* ReCa2N3 [C2/c]: DFT-r2SCAN volume 14 Å³ per atom
* Ga2RhLa [Cmcm]: DFT-r2SCAN volume 20 Å³ per atom